DFT results

Formula & System & Theory & Remark & Ag 3d5/2 BE (vs. E$_F$, one-point calibration to experiment) [eV] & Ag 3d5/2 BE shift from the substrate signal [eV] & Ag 3d5/2 core-level shift excluding final-state screening, relative to the same line of the substrate [eV] & Final-state contribution to the Ag 3d5/2 core-level shift relative to the substrate peak [eV] \\
\hline
clean Ag(111) & surface Ag atom (bonded to 9 Ag, and to C of the adsorbate; 0.2 Å above the adsorbate-free surface's top heavy atom) beside the adsorbed product of the step AlMe3 → AlMe2* + Me*, coverage 0.87 × 10¹⁴ cm⁻² & r2SCAN ΔSCF on r2SCAN+rVV10 geometries & its lab check passed, but had no case like this; the product may have lower forms & 368.11 & -0.20 & 0.04 & -0.24 \\